RPBE predicts that cobalt metal in P6_3/mmc, hexagonal (under [2-1-13] uniaxial tensile stress) (remark: past the first instability in PBEsol) has a true tensile stress σ at ε = 8.8% of 15.0 GPa, a true tensile stress σ at ε = 10% of 15.5 GPa, a true tensile stress σ at ε = 11.2% of 15.2 GPa and a true tensile stress σ at ε = 12.5% of 12.6 GPa.
GGA-PBEsol gives an ordered alloy with Pd on 1 of 16 Ru sites in Ru in P63/mmc (neutral Ru15Pd cell of symmetry P-6m2, in tension along [0001], other stresses relaxed) a true tensile stress σ at ε = 1% of 5.67 GPa, a true tensile stress σ at ε = 2.5% of 13.6 GPa, a true tensile stress σ at ε = 5% of 25.1 GPa, a true tensile stress σ at ε = 7.5% of 34.2 GPa, a true tensile stress σ at ε = 8.8% of 36.9 GPa and a true tensile stress σ at ε = 9.4% of 37.9 GPa.
RPBE predicts that NbN in Fm-3m (under a constant hydrostatic tension of 2 GPa, in tension along [111], other stresses relaxed, stress and strain counted from the hydrostatic state) (remark: in r2SCAN the structure is unstable, or nearly so, even before it's strained) has a true tensile stress σ at ε = 30% of 63.5 GPa, a true tensile stress σ at ε = 32.5% of 68.7 GPa, a true tensile stress σ at ε = 35% of 73.5 GPa, a true tensile stress σ at ε = 37.5% of 77.7 GPa, a true tensile stress σ at ε = 40% of 81.2 GPa and a true tensile stress σ at ε = 42.5% of 83.9 GPa.
GGA-PBEsol gives an ordered alloy with V on 1 of 16 Mo sites in Mo in Im-3m (neutral Mo15V cell of symmetry Pm-3m, in tension along [100], other stresses relaxed) a true tensile stress σ at ε = 12.5% of 29.9 GPa, a true tensile stress σ at ε = 13.8% of 29.4 GPa and a true tensile stress σ at ε = 15% of 28.7 GPa.